Task: estimate the HISS result for a V_S–H pair near the amorphous Al2O3/1L MoS2 heterointerface (1.5 Å into the monolayer MoS2 from interface 1) (remark: one site in one model; the passivant doesn't stay bonded at the defect; its depth differs with its charge; not checked against measurements).
Answer: energy gain on capture of a free H atom (positive if bound) without change of the charge state +1 3.75 eV and Eb (>0 bound, free H atom reference) with EF at the VBM of ML MoS2 3.75 eV

Task: estimate the r2SCAN result for an O vacancy with added H near the interface of Hf0.5Zr0.5O2/SiO2 on Si(001) (0.1 Å into the amorphous Hf0.5Zr0.5O2 from interface 2, the first interface of SiO2 with Hf0.5Zr0.5O2) (remark: one site in one model; the defect moves or rebonds away from this site; includes a wider rearrangement of the stack; a lower structure may be missing; the passivant doesn't stay bonded at the defect; its depth differs with its charge; not checked against measurements).
Answer: binding energy referenced to a single H atom in vacuum (p-type limit with EF at the Si VBM, positive for exothermic binding) 2.02 eV

Q: What does HISS give for substitutional titanium (Ti_Al) with additional hydrogen near the a-Al2O3/a-InGaZnO4 heterointerface (1.3 Å into the amorphous Al2O3 from interface 1) (remark: one site in one model; the passivant doesn't stay bonded at the defect; its depth differs with its charge; not checked against measurements)?
A: The energy gain on capture of a free H atom (positive if bound) without change of the charge state +1 is 3.15 eV, the Eb(H) at EF = EV of a-InGaZnO4 (vs. free H atom, Eb > 0 means bound) is 5.90 eV, the detachment energy of hydrogen as a free atom when the Fermi level lies at midgap of amorphous InGaZnO4 is 4.13 eV and the energy released on binding a free H atom, with the Fermi level at the conduction-band minimum of amorphous InGaZnO4 is 2.71 eV.

Q: What does HISS give for a V_N–H pair near the Si3N4/GaN heterointerface on the polar faces (5.1 Å into the amorphous Si3N4 from interface 1, the Ga face, (0001), of GaN against Si3N4) (remark: one site in one model; includes a wider rearrangement of the stack; the passivant doesn't stay bonded at the defect; its rebonding leaves an atom further out short of a bond; its depth differs with its charge; not checked against measurements)?
A: The energy gain on capture of a free H atom (positive if bound) without change of the charge state +1 is 3.42 eV, the energy gain on capture of a free H atom (positive if bound) without change of the charge state 0 is 2.79 eV, the binding energy relative to an isolated H atom with the Fermi level at midgap of GaN (positive = bound) is 3.83 eV and the energy cost of removing the bound H as a free atom with EF at the conduction band edge of GaN is 2.32 eV.